Computed values

WFeP$_8$ (P$\bar{3}$1c), (0001) slab, top layer Fe, then P and, on the other side, top layer P, then 3 P by r2SCAN meta-GGA → mean surface energy 1.43 J/m², mean tensile surface stress averaged over directions 1.2 N/m
LaNb7O19 (P321), (01-11) surface, ending in 3 O over NbO2 and, on the other side, ending in O over LaO2 by r2SCAN meta-GGA → mean surface energy 1.07 J/m², mean tensile surface stress averaged over directions 0.6 N/m
Ba$_3$Lu$_4$O$_9$ (R3), (10$\bar{1}$4) slab, top layer BaO, then Lu and, on the other side, top layer Lu, then 2 O, BaO, Lu, O, O, Lu, BaO, 2 O, Lu and BaO by r2SCAN meta-GGA → mean surface energy 1.21 J/m², mean tensile surface stress averaged over directions 0.8 N/m
Fe$_3$CoB$_4$ (Pm), (100) slab, top layer half a plane of CoB, then FeB by r2SCAN meta-GGA → mean surface energy 2.66 J/m², mean tensile surface stress averaged over directions 3.0 N/m
Sr$_6$Nb$_2$O$_{11}$ (P1), (012) slab, top layer O, then NbO and, on the other side, top layer Sr$_2$O$_2$, then SrO by r2SCAN meta-GGA → mean surface energy 0.98 J/m², mean tensile surface stress averaged over directions 0.6 N/m
Ag$_2$InBS$_4$ (I$\bar{4}$), (101) slab, top layer Ag, then S and, on the other side, top layer S, then B, S and In by r2SCAN meta-GGA → mean surface energy 0.31 J/m², mean tensile surface stress averaged over directions 0.2 N/m
niobium arsenide (I4$_1$md), (103) slab, top layer Nb, then NbAs and, on the other side, top layer As, then NbAs by r2SCAN meta-GGA → mean surface energy 1.96 J/m², mean tensile surface stress averaged over directions -0.8 N/m
MgZr2Ag (P4mm), (101) surface, ending in half a plane of Zr over Ag and, on the other side, ending in half a plane of Zr over Zr and Mg by r2SCAN meta-GGA → mean surface energy 1.57 J/m², mean tensile surface stress averaged over directions 1.7 N/m
Sc$_2$VO$_4$(AsO$_4$) (I$\bar{4}$m2), (101) slab, top layer Sc, then 2 O, O and VO and, on the other side, top layer Sc, then 2 O, O and OAs by r2SCAN meta-GGA → mean surface energy 0.90 J/m², filled surface states above valence top 0.37 eV, mean tensile surface stress averaged over directions 0.2 N/m
Y$_2$Pt (Pnma), (100) slab, top layer half a plane of Y, then Y and, on the other side, top layer half a plane of Y, then Y and Pt by r2SCAN meta-GGA → mean surface energy 1.24 J/m², mean tensile surface stress averaged over directions 2.1 N/m
CuTi$_2$O$_5$ (C2/c), (100) slab, top layer CuO, then O and, on the other side, top layer O, then Ti by r2SCAN meta-GGA → mean surface energy 0.76 J/m², mean tensile surface stress averaged over directions 0.6 N/m
praseodymium metaphosphate (C222$_1$), (001) slab, top layer half a plane of O, then O and PO$_3$ by r2SCAN meta-GGA → mean surface energy 0.85 J/m², filled surface states above valence top 1.14 eV, empty surface states below conduction bottom 2.60 eV, mean tensile surface stress averaged over directions 0.8 N/m
Zn3(BO3)(PO4) (Cm), (11-1) surface, ending in Zn over O and Zn and, on the other side, ending in B over O by r2SCAN meta-GGA → mean surface energy 1.25 J/m², mean tensile surface stress averaged over directions -0.1 N/m
BaAl$_4$O$_7$ (Pnma), (010) slab, top layer BaO, then Al and, on the other side, top layer Al, then 2 O by r2SCAN meta-GGA → mean surface energy 1.36 J/m², filled surface states above valence top 1.16 eV, empty surface states below conduction bottom 0.15 eV, mean tensile surface stress averaged over directions -0.6 N/m
WSe2 (P63mc), (0001) surface, ending in Se over W, Se and Se by r2SCAN+rVV10 → mean surface energy 0.19 J/m², cleavage energy 24.1 meV/Å², mean tensile surface stress averaged over directions 0.1 N/m
Co$_2$ZrAl (Fm$\bar{3}$m), (100) slab, top layer 2 Co, then ZrAl and, on the other side, top layer ZrAl, then 2 Co by r2SCAN meta-GGA → mean surface energy 2.54 J/m², mean tensile surface stress averaged over directions 2.8 N/m
In3AlP4 (P-43m), (210) surface, ending in P over 2 In and, on the other side, ending in P over InAl by r2SCAN meta-GGA → mean surface energy 1.02 J/m², filled surface states above valence top 0.18 eV, empty surface states below conduction bottom 0.36 eV, mean tensile surface stress averaged over directions 1.7 N/m
Ca$_4$Pt$_3$Au (P4/mmm), (101) slab, top layer PtAu, then 2 Ca and, on the other side, top layer 2 Ca, then 2 Pt by r2SCAN meta-GGA → mean surface energy 0.99 J/m², mean tensile surface stress averaged over directions 1.4 N/m
TaMn2 (P63/mmc), (0001) surface, ending in Ta over Mn and, on the other side, ending in 3 Mn over Ta by r2SCAN meta-GGA → mean surface energy 2.84 J/m², mean tensile surface stress averaged over directions 1.3 N/m
tetragonal strontium nickel molybdate, (001) slab, top layer Sr$_2$O$_2$, then NiMoO$_4$ and, on the other side, top layer NiMoO$_4$, then Sr$_2$O$_2$ by r2SCAN+U → mean surface energy 1.24 J/m², filled surface states above valence top 0.67 eV, mean tensile surface stress averaged over directions 1.8 N/m
La$_4$CoSnBi (Cmcm), (001) slab, top layer 2 La, then La$_2$CoSnBi and, on the other side, top layer La$_2$CoSnBi, then 2 La by r2SCAN meta-GGA → mean surface energy 0.83 J/m², mean tensile surface stress averaged over directions 0.7 N/m
Ca$_2$FeRhO$_6$ (P$\bar{1}$), (010) slab, top layer CaO (out of CaO$_2$), then O, Fe, O, CaO$_2$ and Rh and, on the other side, top layer O (out of CaO$_2$), then Rh by r2SCAN meta-GGA → mean surface energy 1.17 J/m², mean tensile surface stress averaged over directions 0.7 N/m
Bi$_2$NiO$_6$ (P4$_2$/mnm), (001) slab, top layer NiO$_2$, then BiO$_2$ and, on the other side, top layer BiO$_2$, then BiO$_2$ by r2SCAN meta-GGA → mean surface energy 1.26 J/m², mean tensile surface stress averaged over directions 1.1 N/m
Hg2ZnO3 (Cmc21), (001) surface, ending in half a plane of O over Zn and, on the other side, ending in half a plane of O over 2 O by r2SCAN meta-GGA → mean surface energy 0.59 J/m², mean tensile surface stress averaged over directions 0.2 N/m
Cu$_3$Se$_2$ (P$\bar{4}$2$_1$m), (110) slab, top layer half a plane of Cu, then Se and, on the other side, top layer half a plane of Cu, then Cu$_2$Se$_2$ by r2SCAN meta-GGA → mean surface energy 0.55 J/m², mean tensile surface stress averaged over directions 1.1 N/m
Mg$_8$Pd$_2$Zn (C2/m), (100) slab, top layer half a plane of Mg, then Zn and, on the other side, top layer half a plane of Mg, then Mg and Mg by r2SCAN meta-GGA → mean surface energy 0.96 J/m², mean tensile surface stress averaged over directions 0.7 N/m
niobium diselenide (P6$_3$/mmc), (0001) slab, top layer Se, then Nb by r2SCAN+rVV10 → mean surface energy 0.21 J/m², cleavage energy 26.8 meV/Å², mean tensile surface stress averaged over directions 0.1 N/m
La$_2$In (P$\bar{6}$m2), (0001) slab, top layer half a plane of La, then LaIn by r2SCAN meta-GGA → mean surface energy 0.87 J/m², mean tensile surface stress averaged over directions 0.8 N/m
Ba$_2$BiInO$_6$ (Fm$\bar{3}$m), (100) slab, top layer Ba$_2$O$_2$, then BiInO$_4$ and, on the other side, top layer BiInO$_4$, then Ba$_2$O$_2$ by r2SCAN meta-GGA → mean surface energy 1.05 J/m², mean tensile surface stress averaged over directions 1.2 N/m
CeRu₂Si₂ (001) (I4/mmm), terminated by Si over 2 Ru and, on the other side, terminated by Ce over Si by r2SCAN meta-GGA → mean surface energy 1.54 J/m², mean tensile surface stress averaged over directions 0.3 N/m
Tm$_2$MgGe$_2$ (P4/mbm), (110) slab, top layer 2 Mg, then Tm and, on the other side, top layer Tm, then Ge by r2SCAN meta-GGA → mean surface energy 1.53 J/m², mean tensile surface stress averaged over directions 1.0 N/m
C$_{10}$H$_8$CoN$_6$O$_4$S$_2$ (P$\bar{1}$), (100) slab, top layer 2 H (out of CH$_2$O), then S and 2 C and, on the other side, top layer H, then CO (out of CH$_2$O) and H by r2SCAN+rVV10 → mean surface energy 0.25 J/m², filled surface states above valence top 0.18 eV, mean tensile surface stress averaged over directions 0.0 N/m